Simulation summary

At the DFT (PBEsol) level, orthorhombic Mo₂RhNi (Pmmm, orthorhombic) shows a formation enthalpy of -0.10 eV atom⁻¹.
According to HSE06 hybrid DFT, trigonal In₃GaSb₂ (P-3m1, trigonal) has an electronic density of states near the Fermi level (within about 0.4 eV) of 0.327 states/eV per atom, a max. Γ phonon freq. (computed cell) of 119.4 cm-1 and an alloy formation enthalpy from the P63/mmc parent compounds In₂Sb and Ga₂Sb of 9.921 meV/atom.
According to HLE16, tetragonal SrAcInO₄ (I4mm, tetragonal) has a theoretical min. direct gap of 4.164 eV.
At the PBEsol+DMFT level, tetragonal WRu₄Al₃ (I4/mmm, tetragonal) (uniaxially strained by -2.25% along [100]) shows a max. long-lived d moment (PM state) of 0.059 μ_B, a max. d-shell μ_inst of 1.419 μ_B and a quasiparticle mass enhancement of 1.098.